First-principles data

## AgCuHgSiSe4 in #82
PBEsol results
average volume per atom: 23.6 A^3/atom

## Ga2B2N3P in #160
PET-OMAD-S (machine-learned potential) results
enthalpy of formation: -0.48 eV atom⁻¹